Calculated properties

compound & case & method & remark & summed spin population Σρ(H) [electrons] & summed spin population Σρ(Hf) [electrons] & summed spin population Σρ(O) [electrons] & summed spin population Σρ(Sr) [electrons] \\
\hline
m-HfO$_2$ & nearest-neighbor Sr$_\text{Hf}$–H$_\text{i}$ pair, charge state 0, total spin 1/2, approximate point group C1 & DFT-HSE06 & this charge is never the stable one & 0.00 & -0.03 & 1.01 & 0.02 \\